We ran hybrid DFT (HSE06) on Cu diffusing interstitially in diamond cubic Si (#227) (path: the lowest for long-range travel, charge +1) (remark: the same calculation in r2SCAN missed its lab check) and found that its migration volume (positive if pressure raises the barrier) is 3.5 Å³, its slope of migration energy vs. tensile biaxial strain in the (001) plane is -27 meV/% and its strain derivative of the migration barrier for uniaxial stress along [110] (tensile strain positive) is -12 meV/%.
When the Y–vacancy pair moving on the Al sublattice in corundum (Al2O3) (path: the lowest for long-range travel, charge -3) is calculated with DFT (PBEsol) (remark: a rival form or path lies close; not checked against measurements), the migration volume (positive if pressure raises the barrier) is 5.4 Å³, the slope of migration energy vs. tensile biaxial strain in the (001) plane is -83 meV/%, the smallest signed change in migration barrier per unit tensile strain over all orientations, uniaxial stress along [100] is -262 meV/% and the maximum strain derivative of the migration barrier over orientations, uniaxial stress along [100] (tensile strain positive) is 105 meV/%.
When Ti migration by the vacancy mechanism in Ag (Fm-3m) (path: the lowest for long-range travel, on Ag's site, paired with a vacancy of Ag) is calculated with RPBE (remark: a rival form or path lies close; the same calculation in PBEsol missed its lab check), the migration volume (positive if pressure raises the barrier) is 2.1 Å³, the strain derivative of the migration barrier for biaxial strain in the (111) plane (tensile positive), minimum over orientations is -20 meV/%, the rate of change of the diffusion barrier with equibiaxial tensile strain in the (111) plane, highest value over orientations is -2 meV/%, the smallest signed change in migration barrier per unit tensile strain over all orientations, uniaxial stress along [100] is -51 meV/% and the maximum strain derivative of the migration barrier over orientations, uniaxial stress along [100] (tensile strain positive) is 23 meV/%.
We ran DFT (PBEsol) on Si diffusing interstitially in ferroelectric orthorhombic HfO2 (path: the lowest for long-range travel along one line, charge +4) (remark: a rival form or path lies close; not checked against measurements) and found that its migration volume (positive if pressure raises the barrier) is -2.0 Å³, its slope of migration energy vs. tensile biaxial strain in the (001) plane is 126 meV/% and its strain derivative of the migration barrier for uniaxial stress along [100] (tensile strain positive) is 60 meV/%.
We ran DFT (PBEsol) on B diffusing interstitially in fcc Cu (path: the lowest for long-range travel) (remark: this method missed its lab check) and found that its migration volume (positive if pressure raises the barrier) is 1.6 Å³, its strain derivative of the migration barrier for biaxial strain in the (111) plane (tensile positive), minimum over orientations is -128 meV/%, its rate of change of the diffusion barrier with equibiaxial tensile strain in the (111) plane, highest value over orientations is 87 meV/%, its smallest signed change in migration barrier per unit tensile strain over all orientations, uniaxial stress along [100] is -23 meV/% and its maximum strain derivative of the migration barrier over orientations, uniaxial stress along [100] (tensile strain positive) is 38 meV/%.
When Au diffusing interstitially in wurtzite AlN (path: the lowest for long-range travel within one plane, charge -1) is calculated with DFT (r2SCAN) (remark: a rival form or path lies close; not checked against measurements), the migration volume (positive if pressure raises the barrier) is 2.7 Å³, the slope of migration energy vs. tensile biaxial strain in the (001) plane is -34 meV/%, the smallest signed change in migration barrier per unit tensile strain over all orientations, uniaxial stress along [100] is -35 meV/% and the maximum strain derivative of the migration barrier over orientations, uniaxial stress along [100] (tensile strain positive) is 24 meV/%.
When the Au–vacancy pair moving on the Ti sublattice in alpha-Ti (#194) (path: the lowest for long-range travel within one plane) is calculated with RPBE (remark: a rival form or path lies close; the same calculation in PBEsol missed its lab check), the migration volume (positive if pressure raises the barrier) is 1.9 Å³, the slope of migration energy vs. tensile biaxial strain in the (001) plane is -49 meV/%, the smallest signed change in migration barrier per unit tensile strain over all orientations, uniaxial stress along [100] is -50 meV/% and the maximum strain derivative of the migration barrier over orientations, uniaxial stress along [100] (tensile strain positive) is 55 meV/%.
We ran DFT (r2SCAN) on Mn migration by the vacancy mechanism in Mo (Im-3m) (path: the lowest for long-range travel, on Mo's site, paired with a vacancy of Mo) (remark: a rival form or path lies close; the same calculation in PBEsol missed its lab check) and found that its migration volume (positive if pressure raises the barrier) is -0.7 Å³, its strain derivative of the migration barrier for biaxial strain in the (110) plane (tensile positive), minimum over orientations is -40 meV/%, its rate of change of the diffusion barrier with equibiaxial tensile strain in the (110) plane, highest value over orientations is 55 meV/%, its smallest signed change in migration barrier per unit tensile strain over all orientations, uniaxial stress along [100] is -13 meV/% and its maximum strain derivative of the migration barrier over orientations, uniaxial stress along [100] (tensile strain positive) is 15 meV/%.
We ran hybrid DFT (HSE06) on In migration by the vacancy mechanism in BN (F-43m) (path: the lowest for long-range travel, on B's site, paired with a vacancy of B, charge -3) (remark: a rival form or path lies close; not checked against measurements) and found that its migration volume (positive if pressure raises the barrier) is 0.3 Å³, its strain derivative of the migration barrier for biaxial strain in the (001) plane (tensile positive), minimum over orientations is -144 meV/%, its rate of change of the diffusion barrier with equibiaxial tensile strain in the (001) plane, highest value over orientations is 196 meV/%, its smallest signed change in migration barrier per unit tensile strain over all orientations, uniaxial stress along [110] is -121 meV/% and its maximum strain derivative of the migration barrier over orientations, uniaxial stress along [110] (tensile strain positive) is 132 meV/%.
We ran DFT (PBEsol) on the As–vacancy pair moving on the Si sublattice in fluorite-type CoSi2 (#225) (path: the lowest for long-range travel) (remark: a rival form or path lies close; not checked against measurements) and found that its migration volume (positive if pressure raises the barrier) is 2.8 Å³, its strain derivative of the migration barrier for biaxial strain in the (001) plane (tensile positive), minimum over orientations is -150 meV/%, its rate of change of the diffusion barrier with equibiaxial tensile strain in the (001) plane, highest value over orientations is 36 meV/%, its smallest signed change in migration barrier per unit tensile strain over all orientations, uniaxial stress along [100] is -47 meV/% and its maximum strain derivative of the migration barrier over orientations, uniaxial stress along [100] (tensile strain positive) is 69 meV/%.
We ran hybrid DFT (HSE06) on Li diffusing interstitially in 4H-SiC (path: the lowest for long-range travel within one plane, charge +1) (remark: a rival form or path lies close; not checked against measurements) and found that its migration volume (positive if pressure raises the barrier) is 1.5 Å³, its slope of migration energy vs. tensile biaxial strain in the (001) plane is -16 meV/%, its smallest signed change in migration barrier per unit tensile strain over all orientations, uniaxial stress along [100] is -45 meV/% and its maximum strain derivative of the migration barrier over orientations, uniaxial stress along [100] (tensile strain positive) is 13 meV/%.
When H diffusing interstitially in CuAu-I ordered In0.5Ga0.5As (#115) (an ordered alloy, path: the lowest for long-range travel along one line, charge +1) is calculated with DFT (r2SCAN) (remark: a rival form or path lies close; not checked against measurements), the migration volume (positive if pressure raises the barrier) is -8.6 Å³, the slope of migration energy vs. tensile biaxial strain in the (001) plane is 83 meV/%, the minimum strain derivative of the migration barrier over orientations, for tensile strain under uniaxial stress along [100] of the tetragonal cell is 6 meV/% and the (∂E_m/∂ε)_max over orientations, uniaxial stress along [100] in the tetragonal setting, tension positive is 75 meV/%.
When the Zr–vacancy pair moving on the Au sublattice in face-centered cubic Au (path: the lowest for long-range travel) is calculated with DFT (PBEsol) (remark: this method missed its lab check), the migration volume (positive if pressure raises the barrier) is 2.1 Å³, the strain derivative of the migration barrier for biaxial strain in the (111) plane (tensile positive), minimum over orientations is -25 meV/%, the rate of change of the diffusion barrier with equibiaxial tensile strain in the (111) plane, highest value over orientations is -4 meV/%, the smallest signed change in migration barrier per unit tensile strain over all orientations, uniaxial stress along [100] is -64 meV/% and the maximum strain derivative of the migration barrier over orientations, uniaxial stress along [100] (tensile strain positive) is 30 meV/%.
When C migration by the interstitial mechanism in alpha-quartz GeO2 (P3121) (path: the lowest for long-range travel along one line, charge 0) is calculated with DFT (r2SCAN) (remark: a rival form or path lies close; not checked against measurements), the migration volume (positive if pressure raises the barrier) is 6.2 Å³, the slope of migration energy vs. tensile biaxial strain in the (001) plane is -113 meV/%, the smallest signed change in migration barrier per unit tensile strain over all orientations, uniaxial stress along [100] is -53 meV/% and the maximum strain derivative of the migration barrier over orientations, uniaxial stress along [100] (tensile strain positive) is -19 meV/%.
When B diffusing interstitially in rock salt TaC (#225) (path: the lowest for long-range travel) is calculated with RPBE (remark: a rival form or path lies close; not checked against measurements), the migration volume (positive if pressure raises the barrier) is 2.9 Å³, the strain derivative of the migration barrier for biaxial strain in the (001) plane (tensile positive), minimum over orientations is -224 meV/%, the rate of change of the diffusion barrier with equibiaxial tensile strain in the (001) plane, highest value over orientations is -24 meV/%, the smallest signed change in migration barrier per unit tensile strain over all orientations, uniaxial stress along [100] is -95 meV/% and the maximum strain derivative of the migration barrier over orientations, uniaxial stress along [100] (tensile strain positive) is 75 meV/%.
When K diffusing interstitially in cubic diamond (C) (path: the lowest for long-range travel, charge +1) is calculated with DD-r2SCAN (remark: the same calculation in r2SCAN missed its lab check), the migration volume (positive if pressure raises the barrier) is 2.0 Å³, the strain derivative of the migration barrier for biaxial strain in the (001) plane (tensile positive), minimum over orientations is -170 meV/%, the rate of change of the diffusion barrier with equibiaxial tensile strain in the (001) plane, highest value over orientations is 21 meV/%, the smallest signed change in migration barrier per unit tensile strain over all orientations, uniaxial stress along [110] is -468 meV/% and the maximum strain derivative of the migration barrier over orientations, uniaxial stress along [110] (tensile strain positive) is 300 meV/%.
When C migration by the vacancy mechanism in beta-Ga2O3 (C2/m) (path: the lowest for long-range travel along one line, on O's site, paired with a vacancy of O, charge 0) is calculated with DFT (PBEsol) (remark: a rival form or path lies close; not checked against measurements), the migration volume (positive if pressure raises the barrier) is -9.7 Å³, the slope of migration energy vs. tensile biaxial strain in the (001) plane is 330 meV/% and the strain derivative of the migration barrier for uniaxial stress along [100] (tensile strain positive) is 273 meV/%.
We ran hybrid DFT (HSE06) on Ag diffusing interstitially in ordered Hf0.5Zr0.5O2 (#7) (an ordered alloy, path: the lowest for long-range travel along one line, charge +2) (remark: a rival form or path lies close; not checked against measurements) and found that its migration volume (positive if pressure raises the barrier) is 4.3 Å³.
We ran DFT (r2SCAN) on the Ga–vacancy pair moving on the Rh sublattice in fcc Rh (path: the lowest for long-range travel) (remark: the same calculation in PBEsol missed its lab check) and found that its migration volume (positive if pressure raises the barrier) is 2.3 Å³, its strain derivative of the migration barrier for biaxial strain in the (111) plane (tensile positive), minimum over orientations is -80 meV/%, its rate of change of the diffusion barrier with equibiaxial tensile strain in the (111) plane, highest value over orientations is -37 meV/%, its smallest signed change in migration barrier per unit tensile strain over all orientations, uniaxial stress along [100] is -104 meV/% and its maximum strain derivative of the migration barrier over orientations, uniaxial stress along [100] (tensile strain positive) is 29 meV/%.
We ran hybrid DFT (HSE06) on the Ca–vacancy pair moving on the Zn sublattice in zincite (ZnO) (path: the lowest for long-range travel within one plane, charge -2) (remark: a rival form or path lies close; not checked against measurements) and found that its migration volume (positive if pressure raises the barrier) is 2.2 Å³, its slope of migration energy vs. tensile biaxial strain in the (001) plane is 95 meV/%, its smallest signed change in migration barrier per unit tensile strain over all orientations, uniaxial stress along [100] is 21 meV/% and its maximum strain derivative of the migration barrier over orientations, uniaxial stress along [100] (tensile strain positive) is 36 meV/%.
We ran hybrid DFT (HSE06) on Ag diffusing interstitially in m-ZrO2 (path: the lowest for long-range travel, charge +1) (remark: a rival form or path lies close; not checked against measurements) and found that its migration volume (positive if pressure raises the barrier) is 5.8 Å³, its slope of migration energy vs. tensile biaxial strain in the (001) plane is -114 meV/% and its strain derivative of the migration barrier for uniaxial stress along [100] (tensile strain positive) is -28 meV/%.
When Ga migration by the vacancy mechanism in bixbyite In2O3 (Ia-3) (path: the lowest for long-range travel, on In's site, paired with a vacancy of In, charge -3) is calculated with hybrid DFT (HSE06) (remark: a rival form or path lies close; not checked against measurements), the migration volume (positive if pressure raises the barrier) is 0.1 Å³, the strain derivative of the migration barrier for biaxial strain in the (001) plane (tensile positive), minimum over orientations is -129 meV/%, the rate of change of the diffusion barrier with equibiaxial tensile strain in the (001) plane, highest value over orientations is 131 meV/%, the smallest signed change in migration barrier per unit tensile strain over all orientations, uniaxial stress along [110] is -79 meV/% and the maximum strain derivative of the migration barrier over orientations, uniaxial stress along [110] (tensile strain positive) is 100 meV/%.
We ran RPBE on the Nb–vacancy pair moving on the Ir sublattice in fcc Ir (path: the lowest for long-range travel) (remark: a rival form or path lies close; the same calculation in PBEsol missed its lab check) and found that its migration volume (positive if pressure raises the barrier) is 3.6 Å³, its strain derivative of the migration barrier for biaxial strain in the (111) plane (tensile positive), minimum over orientations is -159 meV/%, its rate of change of the diffusion barrier with equibiaxial tensile strain in the (111) plane, highest value over orientations is -64 meV/%, its smallest signed change in migration barrier per unit tensile strain over all orientations, uniaxial stress along [100] is -187 meV/% and its maximum strain derivative of the migration barrier over orientations, uniaxial stress along [100] (tensile strain positive) is 68 meV/%.
We ran DFT (PBEsol) on the P–vacancy pair moving on the As sublattice in zinc blende GaAs (path: the lowest for long-range travel, charge -1) (remark: the same calculation in r2SCAN missed its lab check) and found that its migration volume (positive if pressure raises the barrier) is 8.9 Å³, its strain derivative of the migration barrier for biaxial strain in the (001) plane (tensile positive), minimum over orientations is -148 meV/%, its rate of change of the diffusion barrier with equibiaxial tensile strain in the (001) plane, highest value over orientations is 98 meV/%, its smallest signed change in migration barrier per unit tensile strain over all orientations, uniaxial stress along [110] is -106 meV/% and its maximum strain derivative of the migration barrier over orientations, uniaxial stress along [110] (tensile strain positive) is 96 meV/%.
We ran hybrid DFT (HSE06) on Zn diffusing interstitially in zinc blende Si0.5Ge0.5 (an ordered alloy, path: the lowest for long-range travel, charge +2) (remark: a rival form or path lies close; not checked against measurements) and found that its migration volume (positive if pressure raises the barrier) is 3.7 Å³, its slope of migration energy vs. tensile biaxial strain in the (001) plane is -26 meV/%, its smallest signed change in migration barrier per unit tensile strain over all orientations, uniaxial stress along [110] is -19 meV/% and its maximum strain derivative of the migration barrier over orientations, uniaxial stress along [110] (tensile strain positive) is -5 meV/%.
We ran hybrid DFT (HSE06) on Al diffusing interstitially in zinc blende GaP (#216) (path: the lowest for long-range travel, charge +1) (remark: a rival form or path lies close; not checked against measurements) and found that its migration volume (positive if pressure raises the barrier) is 2.1 Å³, its slope of migration energy vs. tensile biaxial strain in the (001) plane is -13 meV/%, its smallest signed change in migration barrier per unit tensile strain over all orientations, uniaxial stress along [110] is -44 meV/% and its maximum strain derivative of the migration barrier over orientations, uniaxial stress along [110] (tensile strain positive) is 31 meV/%.
We ran DFT (PBEsol) on F diffusing interstitially in cubic Y2O3 (path: the lowest for long-range travel, charge -1) (remark: a rival form or path lies close; not checked against measurements) and found that its migration volume (positive if pressure raises the barrier) is 2.8 Å³, its strain derivative of the migration barrier for biaxial strain in the (001) plane (tensile positive), minimum over orientations is -67 meV/%, its rate of change of the diffusion barrier with equibiaxial tensile strain in the (001) plane, highest value over orientations is 25 meV/%, its smallest signed change in migration barrier per unit tensile strain over all orientations, uniaxial stress along [110] is -67 meV/% and its maximum strain derivative of the migration barrier over orientations, uniaxial stress along [110] (tensile strain positive) is 28 meV/%.
We ran DFT (r2SCAN) on N diffusing interstitially in alpha-Ta (path: the lowest for long-range travel) (remark: the same calculation in PBEsol missed its lab check) and found that its migration volume (positive if pressure raises the barrier) is 2.6 Å³, its strain derivative of the migration barrier for biaxial strain in the (110) plane (tensile positive), minimum over orientations is -46 meV/%, its rate of change of the diffusion barrier with equibiaxial tensile strain in the (110) plane, highest value over orientations is -2 meV/%, its smallest signed change in migration barrier per unit tensile strain over all orientations, uniaxial stress along [100] is -28 meV/% and its maximum strain derivative of the migration barrier over orientations, uniaxial stress along [100] (tensile strain positive) is 31 meV/%.
We ran DFT (PBEsol) on F diffusing interstitially in diamond-cubic Ge (#227) (path: the lowest for long-range travel, charge -1) (remark: the same calculation in r2SCAN missed its lab check) and found that its migration volume (positive if pressure raises the barrier) is 2.8 Å³, its slope of migration energy vs. tensile biaxial strain in the (001) plane is -14 meV/%, its smallest signed change in migration barrier per unit tensile strain over all orientations, uniaxial stress along [110] is -36 meV/% and its maximum strain derivative of the migration barrier over orientations, uniaxial stress along [110] (tensile strain positive) is 23 meV/%.
When the Mn–vacancy pair moving on the Ti sublattice in C54 TiSi2 (path: the lowest for long-range travel along one line) is calculated with DFT (PBEsol) (remark: a rival form or path lies close; not checked against measurements), the migration volume (positive if pressure raises the barrier) is 8.7 Å³, the slope of migration energy vs. tensile biaxial strain in the (001) plane is -132 meV/% and the strain derivative of the migration barrier for uniaxial stress along [100] (tensile strain positive) is -63 meV/%.
We ran DFT (r2SCAN) on N diffusing interstitially in hafnon (HfSiO4) (path: the lowest for long-range travel along one line, charge -3) (remark: a rival form or path lies close; not checked against measurements) and found that its migration volume (positive if pressure raises the barrier) is -4.8 Å³, its slope of migration energy vs. tensile biaxial strain in the (001) plane is 145 meV/%, its smallest signed change in migration barrier per unit tensile strain over all orientations, uniaxial stress along [100] is 67 meV/% and its maximum strain derivative of the migration barrier over orientations, uniaxial stress along [100] (tensile strain positive) is 71 meV/%.
When the B–vacancy pair moving on the Ga sublattice in wurtzite GaN (path: the lowest for long-range travel, charge -3) is calculated with hybrid DFT (HSE06) (remark: a rival form or path lies close; not checked against measurements), the migration volume (positive if pressure raises the barrier) is 6.9 Å³, the slope of migration energy vs. tensile biaxial strain in the (001) plane is -179 meV/%, the smallest signed change in migration barrier per unit tensile strain over all orientations, uniaxial stress along [100] is -109 meV/% and the maximum strain derivative of the migration barrier over orientations, uniaxial stress along [100] (tensile strain positive) is -6 meV/%.